Simulation summary

crystal & symmetry & case & theory & remark & ⁶⁷Zn HFC tensor eigenvalue of least magnitude [MHz] & zinc-67 hyperfine interaction along the principal axis of intermediate coupling strength [MHz] & zinc-67 hyperfine interaction along the principal axis of strongest coupling [MHz] \\
\hline
wurtzite ZnO & P63mc & N on O's site next to interstitial Zn, charge +2, spin 1/2, about C1 symmetry, nucleus: Zn with 3 O at 1.91 to 2.00 Å and 1 N at 2.20 Å, 2.2 Å from the atom with the most spin & HSE06 hybrid DFT & the isotropic part lacks core polarization & -11.7 & -24.3 & -27.3 \\